Computed values

## a-InZnO (In:Zn = 5:1), In atom (neighbours O at 2.08, 2.11, 2.12, 2.22 and 2.24 Å; nearest metal In at 3.27 Å; 4.89 Å from the defect) at an O vacancy (charge +1; the missing O was bonded to 3 In and 1 Zn; nearest metals In at 1.7 Å, Zn at 2.4 Å, In at 2.7 Å, In at 2.9 Å and In at 2.9 Å)
LAK on r2SCAN geometries results
remark: not checked against measurements; a learned potential made the glass; it may ionize in a larger cell; the isotropic part lacks core polarization; this form is never the stable one in HSE06
isotropic ¹¹⁵In hyperfine coupling: 186 MHz
principal ¹¹⁵In hyperfine value (smallest in size): 182 MHz
principal ¹¹⁵In hyperfine value (middle in size): 183 MHz
principal ¹¹⁵In hyperfine value (largest in size): 193 MHz

## amorphous InGaZnO4, In atom (neighbours O at 2.01, 2.03, 2.12 and 2.12 Å; nearest metal In at 3.02 Å; 2.21 Å from the defect) at an O vacancy (charge +1; the missing O was bonded to 2 In and 1 Ga; nearest metals In at 2.1 Å, In at 2.2 Å, Ga at 3.0 Å, In at 3.2 Å and Ga at 3.5 Å)
r2SCAN results
remark: not checked against measurements; a learned potential made the glass; it may ionize in a larger cell; this method's Ga and In couplings were 30 to 70% too small in two measured radicals; the isotropic part lacks core polarization; this form is never the stable one in HSE06
isotropic ¹¹⁵In hyperfine coupling: 444 MHz
principal ¹¹⁵In hyperfine value (smallest in size): 426 MHz
principal ¹¹⁵In hyperfine value (middle in size): 428 MHz
principal ¹¹⁵In hyperfine value (largest in size): 480 MHz

## a-In–Ga–Zn–O with cation ratio In:Ga:Zn = 2:3:1, In atom (neighbours O at 2.09, 2.16 and 2.17 Å; nearest metal Zn at 3.15 Å; 2.15 Å from the defect) with the most spin in its sphere at an O vacancy holding one H (charge 0; as H on metal; the missing O was bonded to 2 Ga and 1 Zn; nearest metals Zn at 2.1 Å, In at 2.1 Å, In at 2.5 Å, Ga at 3.2 Å and Ga at 3.6 Å)
HSE06 on r2SCAN geometries results
remark: not checked against measurements; a learned potential made the glass; this method's Ga and In couplings were 30 to 70% too small in two measured radicals; the isotropic part lacks core polarization; this form is never the stable one in HSE06
isotropic ¹¹⁵In hyperfine coupling: 6098 MHz
principal ¹¹⁵In hyperfine value (smallest in size): 6008 MHz
principal ¹¹⁵In hyperfine value (middle in size): 6018 MHz
principal ¹¹⁵In hyperfine value (largest in size): 6268 MHz

## a-InGaO (In:Ga = 1:5), In atom (neighbours O at 2.06, 2.11, 2.14, 2.14, 2.41 and 2.52 Å; nearest metal Ga at 2.92 Å; 3.45 Å from the defect) at interstitial H (charge 0; as H on metal; nearest metals Ga at 2.2 Å, Ga at 2.9 Å, In at 3.1 Å, Ga at 3.3 Å and Ga at 3.3 Å)
r2SCAN results
remark: a learned potential made the glass; the structure isn't a minimum in HSE06; this method's Ga and In couplings were 30 to 70% too small in two measured radicals; the isotropic part lacks core polarization; this form is never the stable one in HSE06
isotropic ¹¹⁵In hyperfine coupling: -11.1 MHz
principal ¹¹⁵In hyperfine value (smallest in size): -10.5 MHz
principal ¹¹⁵In hyperfine value (middle in size): -11.2 MHz
principal ¹¹⁵In hyperfine value (largest in size): -11.7 MHz

## a-InGaO (In:Ga = 1:1), In atom (neighbours O at 2.11, 2.19, 2.21, 2.24, 2.28, 2.50 and 2.53 Å; nearest metal In at 3.10 Å; 5.0 Å from the defect) at an O vacancy holding two H (charge +1; as H2; the missing O was bonded to 1 In and 2 Ga; nearest metals Ga at 1.8 Å, In at 2.1 Å, Ga at 3.0 Å, Ga at 3.0 Å and Ga at 3.2 Å)
r2SCAN results
remark: not checked against measurements; a learned potential made the glass; it may ionize in a larger cell; this method's Ga and In couplings were 30 to 70% too small in two measured radicals; the isotropic part lacks core polarization; this form is never the stable one in HSE06
isotropic ¹¹⁵In hyperfine coupling: 199 MHz
principal ¹¹⁵In hyperfine value (smallest in size): 198 MHz
principal ¹¹⁵In hyperfine value (middle in size): 198 MHz
principal ¹¹⁵In hyperfine value (largest in size): 203 MHz

## amorphous In-Zn oxide (In:Zn = 2:1), In atom (neighbours O at 2.11, 2.12, 2.16, 2.19, 2.19 and 2.32 Å; nearest metal Zn at 2.97 Å; 3.42 Å from the defect) at interstitial H (charge 0; as H on metal; nearest metals Zn at 1.7 Å, In at 2.1 Å, Zn at 3.0 Å, Zn at 3.3 Å and In at 3.4 Å)
HSE06 on r2SCAN geometries results
remark: a learned potential made the glass; the structure isn't a minimum in HSE06; this method's Ga and In couplings were 30 to 70% too small in two measured radicals; the isotropic part lacks core polarization; this form is never the stable one in HSE06
isotropic ¹¹⁵In hyperfine coupling: -33.9 MHz
principal ¹¹⁵In hyperfine value (smallest in size): -33.6 MHz
principal ¹¹⁵In hyperfine value (middle in size): -33.9 MHz
principal ¹¹⁵In hyperfine value (largest in size): -34.2 MHz

## amorphous In-Ga-Zn oxide (In:Ga:Zn = 3:1:1), In atom (neighbours O at 2.08, 2.13, 2.19, 2.22, 2.27 and 2.40 Å; nearest metal Ga at 3.08 Å; 4.6 Å from the defect) at an O vacancy holding two H (charge +1; as two H on metals; the missing O was bonded to 1 In and 3 Zn; nearest metals Zn at 2.0 Å, Zn at 2.1 Å, In at 2.2 Å, Zn at 2.8 Å and Zn at 3.3 Å)
HSE06 on r2SCAN geometries results
remark: a learned potential made the glass; the structure isn't a minimum in HSE06; this method's Ga and In couplings were 30 to 70% too small in two measured radicals; the isotropic part lacks core polarization; this form is never the stable one in HSE06
isotropic ¹¹⁵In hyperfine coupling: -42.4 MHz
principal ¹¹⁵In hyperfine value (smallest in size): -38.7 MHz
principal ¹¹⁵In hyperfine value (middle in size): -43.8 MHz
principal ¹¹⁵In hyperfine value (largest in size): -44.5 MHz

## a-In–Ga–Zn–O with cation ratio In:Ga:Zn = 4:2:3, In atom (neighbours O at 2.13, 2.15, 2.16, 2.18, 2.37 and 2.39 Å; nearest metal Zn at 3.19 Å; 4.53 Å from the defect) at interstitial H (charge 0; as H on metal; nearest metals Zn at 1.8 Å, In at 2.0 Å, Zn at 3.1 Å, In at 3.1 Å and Zn at 3.1 Å)
LAK on r2SCAN geometries results
remark: a learned potential made the glass; the structure isn't a minimum in HSE06; the isotropic part lacks core polarization; this form is never the stable one in HSE06
isotropic ¹¹⁵In hyperfine coupling: -87.0 MHz
principal ¹¹⁵In hyperfine value (smallest in size): -84.0 MHz
principal ¹¹⁵In hyperfine value (middle in size): -88.0 MHz
principal ¹¹⁵In hyperfine value (largest in size): -89.0 MHz

## a-In–Ga–Zn–O with cation ratio In:Ga:Zn = 2:1:1, In atom (neighbours O at 2.07, 2.09, 2.19, 2.27 and 2.32 Å; nearest metal Ga at 2.97 Å; 2.39 Å from the defect) at an O vacancy holding one H (charge 0; as H on metal; the missing O was bonded to 3 In and 1 Zn; nearest metals In at 1.8 Å, Zn at 2.1 Å, In at 2.2 Å, In at 2.4 Å and Ga at 3.3 Å)
r2SCAN results
remark: not checked against measurements; a learned potential made the glass; it may ionize in a larger cell; this method's Ga and In couplings were 30 to 70% too small in two measured radicals; the isotropic part lacks core polarization; this form is never the stable one in HSE06
isotropic ¹¹⁵In hyperfine coupling: 1932 MHz
principal ¹¹⁵In hyperfine value (smallest in size): 1876 MHz
principal ¹¹⁵In hyperfine value (middle in size): 1880 MHz
principal ¹¹⁵In hyperfine value (largest in size): 2039 MHz

## a-InZnO (In:Zn = 1:3), In atom (neighbours O at 2.12, 2.12, 2.16, 2.25, 2.36 and 2.41 Å; nearest metal In at 3.33 Å; 2.87 Å from the defect) at interstitial H (charge 0; as H on metal; nearest metals Zn at 1.7 Å, Zn at 1.8 Å, Zn at 2.8 Å, Zn at 2.9 Å and In at 2.9 Å)
LAK on r2SCAN geometries results
remark: a learned potential made the glass; the structure isn't a minimum in HSE06; the isotropic part lacks core polarization; this form is never the stable one in HSE06
isotropic ¹¹⁵In hyperfine coupling: -35.2 MHz
principal ¹¹⁵In hyperfine value (smallest in size): -34.0 MHz
principal ¹¹⁵In hyperfine value (middle in size): -35.2 MHz
principal ¹¹⁵In hyperfine value (largest in size): -36.5 MHz

## a-In–Ga–Zn–O with cation ratio In:Ga:Zn = 3:2:1, In atom (neighbours O at 2.09, 2.10, 2.13, 2.15, 2.42 and 2.51 Å; nearest metal Ga at 3.09 Å; 2.32 Å from the defect) at an O vacancy (charge +1; the missing O was bonded to 2 In and 2 Ga; nearest metals In at 2.1 Å, Ga at 2.3 Å, In at 2.3 Å, Ga at 2.4 Å and In at 3.0 Å)
r2SCAN results
remark: not checked against measurements; a learned potential made the glass; it may ionize in a larger cell; this method's Ga and In couplings were 30 to 70% too small in two measured radicals; the isotropic part lacks core polarization; this form is never the stable one in HSE06
isotropic ¹¹⁵In hyperfine coupling: 160 MHz
principal ¹¹⁵In hyperfine value (smallest in size): 160 MHz
principal ¹¹⁵In hyperfine value (middle in size): 160 MHz
principal ¹¹⁵In hyperfine value (largest in size): 162 MHz

## a-In–Ga–Zn–O with cation ratio In:Ga:Zn = 1:2:1, In atom (neighbours O at 2.07, 2.11, 2.13, 2.17 and 2.23 Å; nearest metal Ga at 3.09 Å; 5.04 Å from the defect) at an O vacancy holding one H (charge 0; as H on metal; the missing O was bonded to 3 In and 1 Ga; nearest metals Ga at 2.2 Å, In at 2.4 Å, In at 2.5 Å, In at 2.6 Å and Zn at 3.1 Å)
LAK on r2SCAN geometries results
remark: not checked against measurements; a learned potential made the glass; it may ionize in a larger cell; the isotropic part lacks core polarization; this form is never the stable one in HSE06
isotropic ¹¹⁵In hyperfine coupling: 73.0 MHz
principal ¹¹⁵In hyperfine value (smallest in size): 72.0 MHz
principal ¹¹⁵In hyperfine value (middle in size): 73.0 MHz
principal ¹¹⁵In hyperfine value (largest in size): 74.0 MHz

## amorphous In-Zn oxide (In:Zn = 1:2), In atom (neighbours O at 2.08, 2.08, 2.10 and 2.36 Å; H at 1.96 and 2.10 Å; nearest metal Zn at 2.96 Å; 1.91 Å from the defect) at an O vacancy holding two H (charge +1; as two H on metals; the missing O was bonded to 1 In and 3 Zn; nearest metals Zn at 1.7 Å, In at 1.9 Å, Zn at 2.2 Å, Zn at 2.7 Å and In at 3.2 Å)
LAK on r2SCAN geometries results
remark: a learned potential made the glass; the isotropic part lacks core polarization; this form is never the stable one in HSE06
isotropic ¹¹⁵In hyperfine coupling: -175 MHz
principal ¹¹⁵In hyperfine value (smallest in size): -158 MHz
principal ¹¹⁵In hyperfine value (middle in size): -179 MHz
principal ¹¹⁵In hyperfine value (largest in size): -189 MHz

## amorphous In-Ga-Zn oxide (In:Ga:Zn = 5:1:3), In atom (neighbours O at 2.15, 2.17, 2.30, 2.32 and 2.45 Å; nearest metal Zn at 3.15 Å; 2.11 Å from the defect) with the most spin in its sphere at an O vacancy (charge +1; the missing O was bonded to 2 In, 1 Ga and 1 Zn; nearest metals In at 2.1 Å, Zn at 2.3 Å, In at 2.6 Å, In at 3.2 Å and Ga at 3.2 Å)
LAK on r2SCAN geometries results
remark: not checked against measurements; a learned potential made the glass; it may ionize in a larger cell; the isotropic part lacks core polarization; this form is never the stable one in HSE06
isotropic ¹¹⁵In hyperfine coupling: 4137 MHz
principal ¹¹⁵In hyperfine value (smallest in size): 4057 MHz
principal ¹¹⁵In hyperfine value (middle in size): 4062 MHz
principal ¹¹⁵In hyperfine value (largest in size): 4293 MHz

## a-InZnO (In:Zn = 1:5), In atom (neighbours O at 2.10, 2.10, 2.11, 2.14 and 2.16 Å; nearest metal Zn at 2.94 Å; 4.99 Å from the defect) at an O vacancy (charge +1; the missing O was bonded to 2 In and 2 Zn; nearest metals In at 2.0 Å, Zn at 2.1 Å, In at 2.5 Å, Zn at 2.6 Å and Zn at 3.4 Å)
LAK on r2SCAN geometries results
remark: not checked against measurements; a learned potential made the glass; it may ionize in a larger cell; the isotropic part lacks core polarization; this form is never the stable one in HSE06
isotropic ¹¹⁵In hyperfine coupling: 114 MHz
principal ¹¹⁵In hyperfine value (smallest in size): 109 MHz
principal ¹¹⁵In hyperfine value (middle in size): 110 MHz
principal ¹¹⁵In hyperfine value (largest in size): 123 MHz